Q: What does r²SCAN+rVV10 give for a film of cubic NbN (100) on rhombohedral Sb (0001)?
A: The interface separation energy is 0.77 J m-2, the shortest nearest-neighbour distance across the interface is 2.93 Å and the ΔΦ (NbN relative to Sb) is -1.19 eV.